First-principles data

[ωB97X-D3(BJ)] gaseous IrFCl3⁻, triplet, anion of: trichlorofluoroiridium: zero-point energy correction = 0.150 eV, lowest harmonic vibrational frequency = 35 cm⁻¹, highest harmonic frequency ω_max = 591 cm⁻¹
[ωB97X-D3(BJ)] gaseous MoF2Cl4⁻, doublet, anion of: tetrachlorodifluoromolybdenum: zero-point energy correction = 0.263 eV, lowest harmonic vibrational frequency = 80 cm⁻¹, highest harmonic frequency ω_max = 689 cm⁻¹
[ωB97X-D3(BJ)] gaseous Te(NCO)2, name: bis(isocyanato)tellurium: zero-point energy correction = 0.718 eV, lowest harmonic vibrational frequency = 23 cm⁻¹, highest harmonic frequency ω_max = 2329 cm⁻¹
[ωB97X-D3(BJ)] gaseous Rh(PF3)⁺, triplet, cation of: (trifluorophosphine)rhodium: zero-point energy correction = 0.294 eV, lowest harmonic vibrational frequency = 156 cm⁻¹, highest harmonic frequency ω_max = 1003 cm⁻¹
[ωB97X-D3(BJ)] gaseous Mo(NtBu)(OH)⁺, triplet, cation of: (tert-butylimido)(hydroxo)molybdenum: zero-point energy correction = 3.811 eV
[ωB97X-D3(BJ)] gaseous GeCl(NMe2)⁻, doublet, anion of: chloro(dimethylamido)germanium: zero-point energy correction = 2.238 eV
[ωB97X-D3(BJ)] gaseous GaMe2(hfac), name: (hexafluoroacetylacetonato)dimethylgallium: zero-point energy correction = 3.823 eV
[ωB97X-D3(BJ)] gaseous Nb(OMe), name: methoxoniobium: zero-point energy correction = 1.115 eV, lowest harmonic vibrational frequency = 95 cm⁻¹, highest harmonic frequency ω_max = 3107 cm⁻¹
[ωB97X-D3(BJ)] gaseous LaCl2(SH)⁺, doublet, cation of: dichloro(sulfanyl)lanthanum: zero-point energy correction = 0.292 eV, lowest harmonic vibrational frequency = 44 cm⁻¹, highest harmonic frequency ω_max = 2717 cm⁻¹
[ωB97X-D3(BJ)] gaseous GaCpMe, name: (cyclopentadienyl)(methyl)gallium: zero-point energy correction = 3.229 eV
[ωB97X-D3(BJ)] gaseous Zr(NCO)4⁺, doublet, cation of: tetrakis(isocyanato)zirconium: zero-point energy correction = 1.416 eV
[ωB97X-D3(BJ)] gaseous SiH2(vinyl)⁺, singlet, cation of: dihydrido(vinyl)silicon: zero-point energy correction = 1.611 eV, lowest harmonic vibrational frequency = 224 cm⁻¹, highest harmonic frequency ω_max = 3250 cm⁻¹
[ωB97X-D3(BJ)] gaseous SiMe3(NEtMe)⁺, doublet, cation of: (ethylmethylamino)trimethylsilane: zero-point energy correction = 6.069 eV
[ωB97X-D3(BJ)] gaseous InH3(CO)⁻, doublet, anion of: carbonyltrihydridoindium: zero-point energy correction = 0.622 eV, lowest harmonic vibrational frequency = 82 cm⁻¹, highest harmonic frequency ω_max = 1844 cm⁻¹
[ωB97X-D3(BJ)] gaseous SeMe(CF3)⁻, doublet, in loosely held pieces, anion of: methyl(trifluoromethyl)selenium: zero-point energy correction = 1.203 eV
[ωB97X-D3(BJ)] gaseous TaCpCl4, name: tetrachloro(cyclopentadienyl)tantalum: zero-point energy correction = 2.503 eV
[ωB97X-D3(BJ)] gaseous PtMe3(OH)⁻, doublet, in loosely held pieces, anion of: hydroxotrimethylplatinum: zero-point energy correction = 3.336 eV
[ωB97X-D3(BJ)] gaseous TaF4(SMe)⁺, doublet, cation of: tetrafluoro(methanethiolato)tantalum: zero-point energy correction = 1.302 eV
[ωB97X-D3(BJ)] gaseous B(O)H⁺, doublet, cation of: hydridooxoboron: zero-point energy correction = 0.355 eV
[ωB97X-D3(BJ)] gaseous ZnCl(hfac)⁺, doublet, cation of: chloro(hexafluoroacetylacetonato)zinc: zero-point energy correction = 1.837 eV
[ωB97X-D3(BJ)] gaseous CrMe, name: methylchromium: zero-point energy correction = 0.920 eV, lowest harmonic vibrational frequency = 488 cm⁻¹, highest harmonic frequency ω_max = 3104 cm⁻¹
[ωB97X-D3(BJ)] gaseous IrH2Cl⁺, doublet, cation of: chlorodihydridoiridium: zero-point energy correction = 0.462 eV
[ωB97X-D3(BJ)] gaseous Cu(acac)(CO), name: (acetylacetonato)(carbonyl)copper: zero-point energy correction = 3.294 eV
[ωB97X-D3(BJ)] gaseous As(OEt)2⁻, singlet, anion of: diethoxoarsenic: zero-point energy correction = 3.816 eV